First-principles data

[r²SCAN+rVV10] PuCeK2S4 (P2/m): b-axis electron effective mass = 3.6 mₑ
[r²SCAN] Au3Pd2Y (Imm2): DOS at the Fermi level = 0.21 per eV per atom